[HSE06] ordered AuBTe0.25S0.25Se1.5 [P1, #1], at the lattice parameters of Ag4B4TeSSe6: computed E_gap = 1.67 eV
[HSE06] CaOF [C2/m, #12], ε_biax = +1.2% in the (001) plane: computed E_gap = 5.79 eV
[HISS] RhNi3Ag2 [Amm2, #38]: computed E_gap = 0.00 eV
[BEEF-vdW] Cu3AlGa2Te6 [Cm, #8], Cm-type order, 40% pairs of dissimilar atoms: computed E_gap = 0.00 eV
[rev-vdW-DF2] SrGe2P2 [R-3m], +1.5% uniaxial strain along [0001], other dimensions held: computed E_gap = 0.00 eV
[GW (G0W0 from HSE06)] Ga4AlBAs6 [P3m1, #156], at the lattice parameters of Ga4AlBP6: computed E_gap = 1.22 eV
[optB88-vdW] C2N2Te4 [P21/c, #14]: computed E_gap = 0.99 eV
[TASK] GeC (germanium carbide) [R3m, #160], at the lattice parameters of SiC: computed E_gap = 2.49 eV
[HSE06] Ni9GeSb2 [P4/mmm]: computed E_gap = 0.00 eV
[MGGAC] Fe2Pt [C2/m, #12], at 9 gigapascals: computed E_gap = 0.00 eV
[HSE06] CuSc4AlTe8 [P-42m]: computed E_gap = 1.60 eV
[vdW-DF2] MgSn2Cl6 [C2/m]: computed E_gap = 3.06 eV